Computed values

DFT (r2SCAN) gives amorphous 61.7In₂O₃·15Al₂O₃·10.3Ga₂O₃·13.1SnO₂ (remark: a learned potential made the glass) a static relative permittivity εr of 15.4.

r²SCAN with HSE06's shift gives a-(ZnO)₀.₅₀₉(SnO₂)₀.₃₃₅(In₂O₃)₀.₁₅₆ (remark: a learned potential made the glass) an index of refraction at 633 nm of 2.100.

r²SCAN with HSE06's shift gives a-Ge₃₃Te₁₄Se₅₃ (remark: a learned potential made the glass) an index of refraction at 1550 nm of 2.749.

r²SCAN with HSE06's shift gives amorphous Sb51Si13Te36 (remark: a learned potential made the glass; this method failed a lab check: Tauc gap, between like materials) a theoretical Tauc gap energy ET of 0.452 eV.

DFT (r2SCAN) gives amorphous 70In₂O₃·18.2ZnO·7.3Al₂O₃·4.5Ga₂O₃ (remark: a learned potential made the glass) a static relative permittivity εr of 15.0.

r²SCAN+rVV10 predicts that a-Ge₁₀As₁₀Te₅₈Se₂₂ (remark: a learned potential made the glass) has a density (d) of 5.185 g/cc, a modulus of elasticity of 18.5 GPa, a CN_avg of 2.38, an average bond length of 2.624 Å and a formation energy of 0.0258 eV atom⁻¹.

DFT (r2SCAN) predicts that amorphous Si63Zn19Ti18 oxide (remark: a learned potential made the glass) has a static relative permittivity εr of 6.30.

r²SCAN with HSE06's shift predicts that amorphous 78HfO₂·22Al₂O₃ (remark: a learned potential made the glass) has a theoretical Tauc gap energy ET of 5.60 eV and an index of refraction at 633 nm of 1.970.

r²SCAN+rVV10 predicts that a-Ag₁₉Ge₂₀Te₆₁ (remark: a learned potential made the glass) has a density (d) of 6.261 g/cc, a modulus of elasticity of 30.5 GPa, a CN_avg of 3.57, an average bond length of 2.786 Å and a formation energy of 0.0315 eV atom⁻¹.

DFT (r2SCAN) predicts that a-Al₀.₅₈Si₀.₄₂O₀.₉₄₆N₀.₅₀₉ (remark: a learned potential made the glass) has a static relative permittivity εr of 8.18.

DFT (r2SCAN) predicts that amorphous 76.5SiO₂·14.2Al₂O₃·5.6B₂O₃·3.7La₂O₃ (remark: a learned potential made the glass) has a static relative permittivity εr of 5.37.

DFT (r2SCAN) predicts that a-Si₄₆C₁₈N₈H₂₈ (at.%, ρ = 2.464 g/cm³) (remark: a learned potential made the glass) has a static relative permittivity εr of 11.9.

DFT (r2SCAN) gives a-Si₀.₆₃Al₀.₃₇O₁.₂₉₈N₀.₃₄₅ (remark: a learned potential made the glass) a theoretical energy gap including band tails of 3.95 eV.

r²SCAN with HSE06's shift gives a-Si₀.₇₉B₀.₂₁O₀.₅₁₇N₀.₉₁₉ (remark: a learned potential made the glass) a theoretical Tauc gap energy ET of 4.81 eV and an index of refraction at 633 nm of 1.831.

DFT (r2SCAN) gives amorphous 50TiO₂·34SiO₂·16ZrO₂ (remark: a learned potential made the glass) a static relative permittivity εr of 14.9.

r²SCAN+rVV10 gives a-Ge₁₈Te₄₉Se₃₃ (remark: a learned potential made the glass) a density (d) of 4.975 g/cc, a modulus of elasticity of 16.7 GPa, a CN_avg of 2.46, an average bond length of 2.577 Å and a formation energy of -0.0264 eV atom⁻¹.